Compound, Case, Theory, Remark, Fixed-geometry -1 → -2 level above the valence-band edge of 4H-SiC [eV], "E_rel (q: -1 → -2, after the vertical transition) [eV]", Fixed-geometry -2 → -1 level above the valence-band edge of 4H-SiC [eV], "E_rel (q: -2 → -1, after the vertical transition) [eV]", "Mass-weighted atomic displacement on charge capture or emission, ΔQ (-1/-2) [amu^½ Å]"
interstitial C near the interface of SiO2 on 4H-SiC(11-20), "6.4 Å into the 4H-SiC from interface 1, bonded to 1 C + 2 Si at charge +2, bonded to 1 C + 3 Si at charge -2", HSE06, one site in one model; this method missed its lab check, 3.17, 0.39, 2.33, 0.45, 1.2